Computed values

Li3VO4 (#121), temperature: 900, carriers: electrons, doping: 19 by r2SCAN => μe (AMSET, 900 K, second-best axis) 0 cm²/Vs, Fröhlich scattering fraction for electrons in the impurity-free crystal at 900 K 74 %, electron mobility at n = 10¹⁹ cm⁻³ and 900 K (AMSET) 0 cm²/Vs, σ (AMSET, ne = 10¹⁹ cm⁻³, T = 900 K) 0.00 S/cm, peak n-type ZT at 900 K with an assumed lattice thermal conductivity 0.06, deformation potential Ξ of the conduction band 1.2 eV